1. Cu6 Sc1 Ti2 (No. 166): r²SCAN heat of formation -0.10 eV/atom
2. Hf1 Ir5 Y4 (No. 123): r²SCAN heat of formation -0.90 eV/atom
3. Sc5Te6 (C2/m): r2SCAN+rVV10 heat of formation -1.41 eV/atom
4. Mg1 Sc3 (No. 71): r²SCAN heat of formation 0.02 eV/atom
5. Sr2Ta2O7 (C2/m): r²SCAN heat of formation -3.22 eV/atom
6. F6 K1 Pu1 (No. 163): r²SCAN heat of formation -3.38 eV/atom
7. C5H7N3O2 (P21/c): r2SCAN+rVV10 heat of formation -0.22 eV/atom
8. La2GaGe3 (Pmm2): r²SCAN heat of formation -0.76 eV/atom
9. Cu5InP (P4/mmm): r²SCAN heat of formation -0.03 eV/atom
10. NaSr2CmTi4O12 (No. 111): r²SCAN heat of formation -3.33 eV/atom
11. C32H20Cu2Mo4N4O17 (P-1): r2SCAN+rVV10 heat of formation -0.54 eV/atom
12. PrNiO3 perovskite (No. 62): r2SCAN+U heat of formation -2.42 eV/atom
13. Al4 Cu1 Pt3 Y2 (No. 115): r²SCAN heat of formation -1.03 eV/atom
14. ZrCu4Al8 (I4/mmm): r²SCAN heat of formation -0.29 eV/atom
15. Ba3 In3 Sn1 (No. 12): r²SCAN heat of formation -0.61 eV/atom
16. B2 C1 Ni2 Sr1 (No. 139): r²SCAN heat of formation -0.27 eV/atom